Calculated properties

| crystal | symmetry | theory | mean imaginary dielectric constant ε₂ due to interband transitions at wavelengths of 800 to 2500 nm |
|---|---|---|---|
| tetragonal Rh2MgLa | P4/mmm | r2SCAN | 16 |
| tetragonal SnTiY | P4/nmm | r2SCAN | 19 |